orthorhombic Ba3Ag8 (Immm), lithium substitutional on silver (site 1 of 4), 1 in 24 by HSE06 → electronic DOS in a window of about ±0.4 eV centered on the Fermi energy 0.343 states/eV per atom
trigonal In2TeSe (P-3m1) by SevenNet-0+D3(BJ) (machine-learned potential) → single-crystal elastic constant C44 2.23 GPa, VRH Poisson's ratio 0.385
Mo2SSe2Te, chlorine substitutional on sulfur in a sheet, 1 in 6 by r2SCAN (remark: doubtful) → work function Φ 4.14 eV
tetragonal VRu2Ga (P42/mmc) by r2SCAN → lattice parameter a 5.996 angstrom, cell parameter along the c axis 5.964 angstrom, ρ 9.998 g/cm^3, mean nearest-neighbour distance 2.579 angstrom, average distance from Ga to its 8 nearest neighbors 2.605 angstrom
CaCu11Si (P-1), neutral Cu vacancy (next to 8 Cu and 2 Si), 26-atom cell by optPBE-vdW → electronic DOS in a window of about ±0.4 eV centered on the Fermi energy 0.331 states/eV per atom
triclinic MgSb2P2O10 (P1), carbon substitutional on phosphorus (site 1 of 2), 1 in 6 by HLE17 → total spin moment per cell 1.014 μ_B, largest atomic spin magnetic moment 0.264 μ_B
TiNbGaAl (Pmmm), Sn substituting for Al, 1 in 8 by r2SCAN → electronic DOS in a window of about ±0.4 eV centered on the Fermi energy 0.513 states/eV per atom
delafossite AgInO2 (R-3m), gold substitutional on indium, 1 in 7 by r2SCAN → total spin moment per cell 2 μ_B, largest atomic spin magnetic moment 0.842 μ_B